DFT results

compound, symmetry, system, method, remark, result
"SiH2I on CoSi(100) (Co/Si termination) precovered by N,N′-diisopropylacetamidinate at 1.3 per nm²", -, "1.56 nm² cell, iPr-amd: N,N'-diisopropylacetamidinate", RPBE//rev-vdW-DF2, the same calculation in rev-vdW-DF2 missed its lab check on clean surfaces; the clean surface's cell may differ in width, weakening of adsorption relative to the clean surface (positive if weaker) 0.30 eV
alpha-Al2O3, #167, "Al-site vanadium, charge -1, spin 3/2, about C3 symmetry, nucleus: V with 6 O at 2.03 to 2.08 Å, part of the defect and with the most spin", HSE06, not checked against measurements, eQV_zz/h (⁵¹V) -0.55 MHz; asymmetry parameter of the electric-field-gradient (EFG) tensor 0.00
H2O on Ru(0001) precovered with C(CH2)3 (trimethylenemethane) at 2.9 per nm², -, "1.02 nm² cell, tmm: trimethylenemethane", RPBE//rev-vdW-DF2, the same calculation in rev-vdW-DF2 missed its lab check on clean surfaces; it binds differently on the clean surface, weakening of adsorption relative to the clean surface (positive if weaker) 0.18 eV
non-crystalline Ga-Zn oxide of metal composition Ga:Zn = 1:5, -, "Zn atom (neighbours O at 1.94, 1.95 and 2.00 Å; nearest metal Zn at 2.51 Å; 2.19 Å from the defect) at an O vacancy holding one H (charge 0; as H on metal; the missing O was bonded to 5 Zn; nearest metals Zn at 2.0 Å, Zn at 2.2 Å, Zn at 2.2 Å, Zn at 2.4 Å and Zn at 2.5 Å)", r²SCAN, a learned potential made the glass; it may ionize in a larger cell; this form is never the stable one in HSE06, spin-up minus spin-down s-electron count in the atomic PAW sphere 0.047 electrons; p-orbital spin population in the atom's PAW sphere 0.039 electrons; d component of the site-projected spin magnetisation (PAW sphere) 0.017 electrons
Ar diffusion along the Σ5 (210)[001] symmetric tilt grain boundary in fcc Rh, -, -, RPBE, the same calculation in r2SCAN missed its lab check, "segregation energy from the Rh lattice interior, most stable bulk site as reference (negative = stable segregation) -2.32 eV"
m-HfO2, -, "Rh_Hf, charge 0, spin 1/2, about C1 symmetry, nucleus: O with 3 Hf at 2.15 to 2.30 Å and 1 Rh at 2.17 Å, 2.17 Å from the atom with the most spin", HSE06, -, smallest-magnitude principal value of the ¹⁷O hyperfine tensor -2.95 MHz; ¹⁷O HFC principal value Aii (second largest in magnitude) -3.75 MHz; ¹⁷O A-tensor eigenvalue of largest magnitude -10.4 MHz; core-polarization contribution to the ¹⁷O isotropic hyperfine coupling constant 0.92 MHz
wurtzite BeO, P63mc, "Ga on Be's site, charge -1, no free-carrier scattering, 1e20 defects/cm³", HSE06 (partly with r2SCAN force constants) + T-matrix and Boltzmann transport, the same calculation in r2SCAN missed its lab check on dopants that give free carriers; the defect's scattering is probably a little low, average phonon-defect scattering rate at 3 THz due to force-constant changes only 6.3 ns⁻¹; average phonon-defect scattering rate at 4 THz due to force-constant changes only 48 ns⁻¹; average phonon-defect scattering rate at 6 THz due to force-constant changes only 180 ns⁻¹; average phonon-defect scattering rate at 8 THz due to force-constant changes only 180 ns⁻¹; average phonon-defect scattering rate at 12 THz due to force-constant changes only 160 ns⁻¹; average phonon-defect scattering rate at 16 THz due to force-constant changes only 210 ns⁻¹
V_O near the orthorhombic Hf0.5Zr0.5O2(100)/amorphous Al2O3 interface, -, "d = 4.2 Å from interface 1 into a-Al2O3, local coordination 3 × Al", HSE06, one site in one model, "net spin polarization N↑ − N↓ in charge state +1 1 μB; d_min(Al–Al) across the vacancy, q = +1 3.52 Å; highest Hirshfeld atomic spin density, on Al, q = +1 0.46 μB"
α-cristobalite SiO2(101) slab bearing 4.9 single silanols (≡Si-OH) per square nanometer of surface, -, "band of the C-C stretch of CH bonded to two C and Hf (mixed with the bend of CH bonded to two C and Hf; the higher in wavenumber of 2 such; 4 modes per cell) at the reacting site after the step O-Hf(C5H5)2Cl* + H2O → O-Hf(C5H5)2(OH)* + HCl (earlier: HfCp2Cl2 binds at O-H and loses Cl as HCl), slab model with a cell area of 1.6 nm²", GGA-PBEsol, such values missed their lab check in r2SCAN+rVV10; another conformer than in r2SCAN+rVV10; the product may have lower forms, intensity-weighted band centre (harmonic) 1378 1/cm
wurtzite AlN, P63mc, "Be on Al's site, charge 0, spin 1/2, about C3v symmetry, nucleus: N with 1 Be at 1.72 Å and 3 Al at 1.89 to 1.91 Å, 3.23 Å from the atom with the most spin, mean of 3 alike", HSE06, -, isotropic part of the nitrogen-14 hyperfine tensor 2.21 MHz; ¹⁴N anisotropic hyperfine constant b (A∥ = a + 2b) 1.45 MHz; ¹⁴N quadrupole coupling constant e²qQ/h -0.39 MHz; asymmetry parameter of the electric-field-gradient (EFG) tensor 0.88; ∫(ρ↑ − ρ↓) dV over the atom's Voronoi cell 0.025 electrons; site-projected net spin of s character (PAW sphere) 0.001 electrons
adsorbed SiHCl2 on dmap-precovered (1.9 nm⁻²) Ni/Si-terminated NiSi(111), -, "1.54 nm² cell, dmap: 1-dimethylamino-2-propoxide", r2SCAN+rVV10//rev-vdW-DF2, the same calculation in rev-vdW-DF2 missed its lab check on clean surfaces; the layer has a lower arrangement that the search missed, "reaction energy to form it from the gases HCl, SiH4 and H2 -2.95 eV"
magnesium zinc oxide MgZnO2, #26, "Ta_Zn, alloy with ordered site occupancies", HSE06, a lower state may be missing, "ZPL position for hole capture by a center of charge +2 3.11 eV; structural relaxation energy after a defect of charge +2 captures a hole 0.46 eV; mean energy of the phonons coupled to hole capture by a centre of charge +2 58 meV; HR factor S, lower limit (h⁺ capture, charge state +2) 7.9; classical hole capture barrier from the configuration coordinate diagram (initial charge +2) 3.79 eV; peak photon energy emitted if hole capture by the +2 charge state is radiative 2.65 eV"